cubic Mg$_{2}$Sc$_{6}$C [Fm-3m] was studied in r²SCAN, where its interband ε2 (3 eV) equals 9.1 and its interband ε2 (5 eV) equals 5.0.